Calculated properties

Task: estimate the r2SCAN meta-GGA result for Ru₄FeIr₄(100) in I4/mmm (8.0 Å film).
Answer: DOS within ~0.2 eV of E_F 1.090 states/eV per atom, degree of spin polarisation around E_F -8.02 % and largest atomic spin magnetic moment 3.201 μ_B